Calculated properties

| Formula | Case | Functional | Remark | Cell volume per cation at the saddle point [Å^3] | Transition-state c/a ratio |
|---|---|---|---|---|---|
| (Zn, Mo)-codoped w-AlN with Zn on 25% and Mo on 8.33% of cation sites | stress-free, one quasi-random Al32Zn12Mo4N48 cell, lowest unconstrained path found for polarization reversal in 48 formula units | r2SCAN+rVV10 | an electronic state is unsure | 22.48 | 1.612 |